Calculated properties

r²SCAN on r²SCAN+rVV10 geometries gives a C atom (bonded to 2 H, C and Al; one of 3 alike) of intact adsorbed Al(iBu)3 on hydroxylated α-Al2O3(0001) (15.3 bridging OH/nm²) (θ = 0.73 nm⁻²) a Bader charge of C (ground state) of -0.66 e, a Bader charge of C (with the core hole, counting its charge) of -1.32 e, an adsorbate's gain of Bader electrons with the core hole (which overstates the charge transfer) of 0.09 and a range of the initial-state C 1s shifts over the like atoms (highest less lowest) of 0.16 eV.
rev-vdW-DF2//r²SCAN+rVV10 predicts that the etch step (*O)3SiF + HF(g) + iPrOH(g) → (*O)2SiF2 + *OH + CH3(CH(CH3)(OH))(g) (HF breaking the Si-O back bond, with iPrOH as the proton's relay) on OH-functionalized amorphous SiO2 at 4.1 OH/nm² (1.45 nm² slab cell, reaction at the Si with starting bonds of 1.58 Å to F and 1.60, 1.61 and 1.63 Å to O, of which the 1.61 Å one is cleaved) (remark: r2SCAN+rVV10 missed its lab check on barriers; a higher saddle may lie on the way; one patch of a glass that a learned potential made; one site of one small amorphous model; the reference surface relaxed to a lower form; the surface is metastable, as it has a lower form) has an activation barrier (from the adsorbed state) of 1.02 eV.
r²SCAN-D4//ωB97X-D3(BJ) gives the gas-phase ligand exchange RhCl3 + Si(CH3)3(N(CH3)2) → Rh(N(CH3)2)Cl2 + SiCl(CH3)3 (remark: not checked against measurements; a ground state's spin is unsure) an activation enthalpy at 298 K (from separated reactants, triplet path) of -68.2 kJ/mol.
CCSD(T)//ωB97X-D3(BJ) gives the TiF4⁻ + PH3 channel of dissociative attachment to TiF4(PH3) in the gas phase (remark: not checked against measurements; some of this molecule's thresholds have a large triples correction) a thermochemical threshold energy at 0 K of -1.42 eV.
optB88-vdW//rev-vdW-DF2 predicts that cyclo[CCCCHCHCH]* → CCHCHCHCC* on Rh(100) (remark: not checked against measurements) has a reaction energy (each species adsorbed separately) of -1.32 eV.
HISS gives a missing aluminum atom near the interface of Al0.25Ga0.75N coherently grown on GaN(0001) (d = 1.6 Å from interface 1 into Al0.25Ga0.75N, the Ga face (0001) of GaN against Al0.25Ga0.75N, 4-fold N coordination) (remark: one site in one model; a broken-symmetry spin state; the same calculation in HSE06 missed its lab check) an effective correlation energy U (charge 0) of 0.24 eV.
r²SCAN+rVV10 gives the reaction S-S + HCl → S-Cl + H-S of one molecule with one S-S bond in GeS2 glass (at one 2.06 Å bond picked as typical, with the attacked S bonded to 1 S and 1 Ge, and the leaving S to 1 S and 1 Ge at an angle of 100° to the bond, before the molecule comes) (remark: a learned potential made the glass) a Bader charge of the attacked S of -0.32 e and a Bader charge of the leaving S of -0.31 e.
r²SCAN+rVV10 gives an unsupported 6-cation-layer Hf0.5Zr0.5O2 (-111) slab cleaved from the monoclinic P21/c phase (Hf and Zr in alternate planes, bare, 1 Be on Hf sites and 1 O vacancy per 44 Å² cell, dopants in the outermost cation layer) (remark: not checked against measurements) a mean effective coordination number of Be of 3.0, a mean bond length of Be of 1.573 Å, a mean Bader charge of Be of 1.73 e, a shortest distance from Be to O vacancy of 2.57 Å and a mean change in the bond vectors far from the dopants of 0.01 Å.